Simulation summary

Compound, Case, Theory, Remark, ε(0/-2) − E_VBM (monoclinic HfO2) [eV]
V_O with 2 Y on 2 neighbouring Hf sites near the m-HfO2(001)/a-SiO2 interface, 0.2 Å into the monoclinic HfO2 from interface 1, TASK, one site in one model; the defect moves or rebonds away from this site; the same calculation in HSE06 missed its lab check, 4.93